{"formula": "BaTiO2S", "sg": "Pmm2", "case": "-1.6% biaxial strain in the (010) plane", "xc": "PBE", "total energy per atom referenced to zero strain [meV/atom]": 5.186, "mean in-plane stress (negative in compression) [GPa]": -2.840}
{"formula": "KSn2AsBr2", "sg": "P-6m2", "case": "[0001]–[11-20] shear strain: +3.6%", "xc": "PBEsol", "total energy per atom referenced to zero strain [meV/atom]": 2.270, "shear stress [GPa]": 0.673}
{"formula": "LiInO2", "sg": "I41/amd", "case": "+3% biaxial strain in the (001) plane, other dimensions held", "xc": "r2SCAN+rVV10", "total energy per atom referenced to zero strain [meV/atom]": 18.61, "mean in-plane stress (negative in compression) [GPa]": 8.856}
{"formula": "Sn2GeSi3N8", "sg": "C2", "case": "+1.6% biaxial strain in the (001) plane, other dimensions held", "xc": "PBE", "total energy per atom referenced to zero strain [meV/atom]": 8.164, "mean in-plane stress (negative in compression) [GPa]": 6.949}